Computed values

compound	case	method	remark	result
AlN	defect pair of Ga substituting for Al and Y substituting for Al, charge +1, spin 1/2, about C1 symmetry, nucleus: N with 3 Al at 1.88 to 1.90 Å and 1 Ga at 1.90 Å, 2.85 Å from the atom with the most spin	hybrid DFT (HSE06)	-	p contribution to the site's PAW-sphere spin magnetisation 0.056 electrons
amorphous In-Ga-Zn oxide (In:Ga:Zn = 3:2:1)	defect-free	DFT (r2SCAN)	such values missed their lab check, which had only other elements; a learned potential made the glass	mean ¹¹⁵In NQCC magnitude (C_Q, average of 8 quenched configurations) 205 MHz; average magnitude of the ¹¹⁵In quadrupole coupling constant C_Q, lowest of 8 melt-quenched structures 188 MHz; highest per-sample mean magnitude of the ¹¹⁵In nuclear quadrupole coupling constant C_Q across 8 quenched samples 221 MHz; 1σ sample-to-sample spread in the mean absolute ¹¹⁵In quadrupolar coupling constant C_Q across 8 quenched samples 13 MHz
Si52N56H16 model of Si-rich a-SiN:H with 13% hydrogen content	reaction Si-Si + HCl → Si-Cl + H-Si of one molecule with one Si-Si bond, at one 2.43 Å bond picked for a low transition state, with the attacked Si bonded to 1 H, 2 N and 1 Si, and the leaving Si to 3 N and 1 Si at angles of 91°, 98° and 145° to the bond	transition-state theory on r²SCAN+rVV10	not checked against measurements; the glass is a bond-switching model; no tunnelling or back reaction	base-10 logarithm of the ZPE-inclusive rate prefactor in s⁻¹ at 25 °C 13.7; log10(k/s⁻¹) at 400 °C, with the molecule already next to the bond 3.8; log10(r/s⁻¹) for the per-bond rate r at 400 °C and an equilibrium gas pressure of 1 bar -0.3; base-10 logarithm of the ZPE-inclusive rate prefactor in s⁻¹ at 400 °C 13.1; log10(k/s⁻¹) at 900 °C, with the molecule already next to the bond 7.6; log10(r/s⁻¹) for the per-bond rate r at 900 °C and an equilibrium gas pressure of 1 bar 2.3
heavily carbon-doped BAs (F-43m, 2.3×10²¹ dopant atoms/cm³ on 6.25% of the arsenic sites)	periodically repeated neutral dopants, lattice constants fixed at the undoped r2SCAN values, no SOC	LAK on r²SCAN geometries	not checked against measurements	band velocity renormalization v/v_undoped at the Fermi surface (corrected for Brillouin-zone folding) 0.98; spectral weight of the band crossing EF after unfolding 95 %; C-derived fraction of the band at the Fermi level EF 2.9 %; projection of the pristine host band onto the atom the dopant replaces, at the Fermi surface 3.4 %